Computed values

Ti (space group P63/mmc), dissolved Ca
functional: PBEsol on r2SCAN geometries
remark: the same calculation in r2SCAN missed its lab check on differences between solutes; this route is in doubt
Q_vac (equilibrium, from the most stable site): 2.44 eV